According to PET-OMAD-S (machine-learned potential), Al6PAs5 (C222) has an E_form of -0.45 eV/atom. According to PET-OMAD-S (machine-learned potential), CaHg2ZnS4 (P3m1, No. 156) has an E_form of -0.72 eV/atom. According to WC, K4InBr5 (I4/m) (remark: doubtful: it includes the strain energy of another functional's geometry) has an E_form of -1.61 eV/atom. According to MACE-MPA-0 (machine-learned potential), Nb2RuAl3 (P63/mmc, No. 194) has an E_form of -0.48 eV/atom. At the DFT (LDA) level, Mn6N (P-31m, No. 162) shows an E_form of -0.27 eV/atom. According to DFT-PBEsol, CuAl4GaO8 (R3m, No. 160) has an E_form of -2.49 eV/atom. According to WC, ZrWIr6 (P4/mmm, No. 123) (remark: doubtful: it includes the strain energy of another functional's geometry) has an E_form of -0.56 eV/atom. At the BLYP level, Ga3InNAs3 (Pmm2, No. 25) (remark: doubtful: it includes the strain energy of another functional's geometry) shows an E_form of -0.11 eV/atom. At the MACE-MPA-0+D3(BJ) (machine-learned potential) level, In3AsS3 (Cm) shows an E_form of -0.47 eV/atom. At the revTPSS level, Pb2AlTaO6 (Fm-3m, No. 225) shows an E_form of -2.25 eV/atom. According to DFT (LDA), MgSrZn2O4 (I-42m) (remark: doubtful: it includes the strain energy of another functional's geometry) has an E_form of -2.26 eV/atom. According to MS1, HfTi3C2N2 (Pmmm) (remark: doubtful: it includes the strain energy of another functional's geometry) has an E_form of -1.35 eV/atom. At the r2SCAN+D3(BJ) level, TiSn2S3Se3 (P3m1, No. 156) shows an E_form of -0.80 eV/atom. At the PBEsol+D3(BJ) level, Cs4Au2BiSb (Amm2, No. 38) shows an E_form of -0.44 eV/atom. At the DFT-HSE06 level, Y2Sc2CAs2 (I4/mmm, No. 139) (remark: doubtful: it includes the strain energy of another functional's geometry) shows an E_form of -1.22 eV/atom. At the DFT (LDA) level, MoSiC2 (R3m, No. 160) shows an E_form of 0.29 eV/atom. According to DFT-PBEsol, RbKMgO2 (I4mm, No. 107) has an E_form of -1.37 eV/atom. At the DFT (LDA) level, InAlTe3 (Cmc21, No. 36) shows an E_form of -0.30 eV/atom. At the SCAN level, BaMoRuAs2 (I-4m2, No. 119) (remark: doubtful: it includes the strain energy of another functional's geometry) shows an E_form of -0.59 eV/atom. According to r2SCAN-L, Cd3ZnSeTe3 (R3m, No. 160) (remark: doubtful: it includes the strain energy of another functional's geometry) has an E_form of -0.57 eV/atom. At the PBEsol+D3(BJ) level, NaAg4I5 (I4/mmm, No. 139) shows an E_form of -0.71 eV/atom. At the DFT-r2SCAN level, HgMg2SSe2 (P3m1, No. 156) shows an E_form of -1.10 eV/atom. According to DFT-PBEsol, Hg3TeS2 (C2, No. 5) has an E_form of -0.14 eV/atom. At the DFT-r2SCAN level, SrPtP (P-6m2, No. 187) shows an E_form of -1.25 eV/atom.